DFT results

MnP-type IrSi (space group Pnma)
functional: r²SCAN
rms group velocity of electrons at the Fermi energy: 4.96 10⁵ m/s
plasma frequency ωp along a: 1.84 eV
plasma frequency along the b axis: 5.66 eV
Drude plasma frequency for E ∥ c: 2.95 eV

CaPd2As (space group Pnma, no. 62)
functional: r²SCAN
rms group velocity of electrons at the Fermi energy: 3.36 10⁵ m/s
plasma frequency ωp along a: 2.32 eV
plasma frequency along the b axis: 3.26 eV
Drude plasma frequency for E ∥ c: 1.80 eV

WRh2Zn (space group P4/mmm, no. 123)
functional: r²SCAN
rms group velocity of electrons at the Fermi energy: 6.75 10⁵ m/s
plasma frequency ωp along a: 6.64 eV
plasma frequency along the b axis: 6.64 eV
Drude plasma frequency for E ∥ c: 6.18 eV

Y5BeS4 (space group I4/m, no. 87)
functional: r²SCAN
rms group velocity of electrons at the Fermi energy: 4.28 10⁵ m/s
plasma frequency ωp along a: 2.54 eV
plasma frequency along the b axis: 2.54 eV
Drude plasma frequency for E ∥ c: 2.72 eV

CrB-type niobium monoboride
functional: r²SCAN
rms group velocity of electrons at the Fermi energy: 6.82 10⁵ m/s
plasma frequency ωp along a: 4.20 eV
plasma frequency along the b axis: 5.17 eV
Drude plasma frequency for E ∥ c: 5.28 eV

1T-silicon ditelluride
functional: r²SCAN
rms group velocity of electrons at the Fermi energy: 5.15 10⁵ m/s
plasma frequency ωp along a: 4.12 eV
plasma frequency along the b axis: 4.12 eV
Drude plasma frequency for E ∥ c: 2.23 eV

ZrAu3 (space group Pmmn, no. 59)
functional: r²SCAN
rms group velocity of electrons at the Fermi energy: 5.25 10⁵ m/s
plasma frequency ωp along a: 4.00 eV
plasma frequency along the b axis: 5.27 eV
Drude plasma frequency for E ∥ c: 3.61 eV

Pd5ZnP (space group P4/mmm, no. 123)
functional: r²SCAN
rms group velocity of electrons at the Fermi energy: 6.65 10⁵ m/s
plasma frequency ωp along a: 4.43 eV
plasma frequency along the b axis: 4.43 eV
Drude plasma frequency for E ∥ c: 5.20 eV

Ti3Pd2 (space group I4/mmm, no. 139)
functional: r²SCAN
rms group velocity of electrons at the Fermi energy: 2.37 10⁵ m/s
plasma frequency ωp along a: 2.84 eV
plasma frequency along the b axis: 2.84 eV
Drude plasma frequency for E ∥ c: 2.22 eV

Zr4InC3 (space group P6_3/mmc, no. 194)
functional: r²SCAN
rms group velocity of electrons at the Fermi energy: 5.18 10⁵ m/s
plasma frequency ωp along a: 3.59 eV
plasma frequency along the b axis: 3.59 eV
Drude plasma frequency for E ∥ c: 1.51 eV

ScZrBi (space group I4/mmm)
functional: r²SCAN
rms group velocity of electrons at the Fermi energy: 3.10 10⁵ m/s
plasma frequency ωp along a: 3.67 eV
plasma frequency along the b axis: 3.67 eV
Drude plasma frequency for E ∥ c: 2.44 eV

ScHf3 (space group P6_3/mmc, no. 194)
functional: r²SCAN
rms group velocity of electrons at the Fermi energy: 3.69 10⁵ m/s
plasma frequency ωp along a: 3.08 eV
plasma frequency along the b axis: 3.08 eV
Drude plasma frequency for E ∥ c: 3.31 eV